dissociation of adsorbed CH₃CH(CH₃)OH to adsorbed CH₃CH(CH₂)OH and H on Ru(0001) with 2.5 preadsorbed acetylacetonate ligands per nm², 1.59 nm² cell, acac: acetylacetonate / rev-vdW-DF2 (remark: this method missed its lab check on clean surfaces' barriers) / forward activation barrier from the adsorbed reactant 0.94 eV
loss of one H atom from adsorbed (CH₃)₃CNH₂ to the Mo(110) surface, leaving CH₃C(CH₂)(CH₃)NH₂* and H*, at an oxygen precoverage of 10.7 atoms per nm², 1.12 nm² cell / rev-vdW-DF2 (remark: this method missed its lab check on clean surfaces' barriers; the layer has a lower arrangement that the search missed; the layer rearranges into a higher form than its reference, and a lower one may exist) / forward activation barrier from the adsorbed reactant 1.03 eV / transition-state energy relative to that on the clean surface, both referenced to the gas phase 0.29 eV
elementary step NH₂NH* + * → NH₂N* + H* on Ir(100) / r2SCAN+rVV10//rev-vdW-DF2 (remark: the same calculation in rev-vdW-DF2 missed its lab check) / forward activation barrier from the adsorbed reactant 1.22 eV
dissociation of adsorbed CH₃OH to adsorbed CH₃O and H on Rh(211) with 1.7 preadsorbed acetylacetonate ligands per nm², 1.78 nm² cell, acac: acetylacetonate / rev-vdW-DF2 (remark: this method missed its lab check on clean surfaces' barriers; the barrier may be too high, as the path starts above the reactants' lowest state) / forward activation barrier from the adsorbed reactant 0.84 eV / reverse activation energy relative to the separately adsorbed products 1.11 eV
the reaction Al(N(CH3)2)2F* → Al(N(CH3)2)2* + F* on Al/Ru-terminated RuAl(110) / optB88-vdW//rev-vdW-DF2 (remark: the same calculation in rev-vdW-DF2 missed its lab check) / forward activation barrier from the adsorbed reactant 1.24 eV / transition-state energy relative to the gas-phase reactant -1.66 eV
NiSi(010) surface step SiHF(ad) → SiF(ad) + H(ad) (Ni/Si-terminated, cell edges b < a < c) / rev-vdW-DF2 (remark: this method missed its lab check) / forward activation barrier from the adsorbed reactant 0.33 eV